Simulation summary

a (001)-oriented B20 NiSi surface in P2₁3, cubic (4.5 Å thick layer) was studied in PET-MAD-S 1.6 (machine-learned potential), where its γ_surf equals 1.11 J m⁻².
a (112̄0)-oriented MoN surface in P6₃/mmc, hexagonal (4.2 Å thick layer) was studied in DFT (r2SCAN), where its γ_surf equals 2.56 J m⁻².
Within DFT (PBE), the (11-20) surface of Cd2SSe in R-3m (5.9 Å film) is found to have a γ_surf of 0.60 J m⁻².
a (111)-oriented L12 Pd₃Sn surface (6.9 Å thick layer) was studied in DFT (r2SCAN), where its γ_surf equals 1.25 J m⁻².
Within DFT (PBE), a (112̄0)-oriented ordered Cs₃OI₀.₅Cl₀.₅ surface in P6̄m2, hexagonal (12.2 Å thick layer) is found to have a γ_surf of 0.07 J m⁻².
a (010)-oriented PdNiGe₂ surface in P2₁/m, monoclinic (7.1 Å thick layer) was studied in PET-OMat-S (machine-learned potential), where its γ_surf equals 1.12 J m⁻².
Within DFT (PBEsol), a (111)-oriented Ru surface in Fm3̄m, cubic (6.6 Å thick layer) (remark: doubtful: it includes the strain energy of another functional's geometry) is found to have a γ_surf of 2.64 J m⁻².
a (010)-oriented ordered In₀.₄Al₀.₆P₀.₂As₀.₈ surface in Imm2, orthorhombic (8.2 Å thick layer) was studied in DFT (PBE) (remark: doubtful: it includes the strain energy of another functional's geometry), where its γ_surf equals 0.66 J m⁻².
a (111)-oriented CaCd₃ surface in Pm3̄m, cubic (13.2 Å thick layer) was studied in DFT (PBE) (remark: doubtful: it includes the strain energy of another functional's geometry), where its γ_surf equals 0.45 J m⁻².
The (010) surface of LiMg2Sn in Cm (9.7 Å film) was studied in DFT (LDA), where its γ_surf equals 0.67 J m⁻².
Within rigid-ion Morse (force field), the (100) surface of Sr2ZrTiO6 in I4/m (8.4 Å film) is found to have a γ_surf of 1.72 J m⁻².
a (101̄0)-oriented 2H-GaSb surface (3.7 Å thick layer) was studied in DFT (PBEsol), where its γ_surf equals 0.43 J m⁻².